DFT results

C impurity at the bcc-Mo Σ11(332)[11̄0] STGB (preferred interstitial site, areal solute density 1/0.93 nm⁻²) was studied in r2SCAN (remark: this method missed its lab check), where its segregation energy from an interstitial site in bulk Mo (negative if bound) equals -2.14 eV.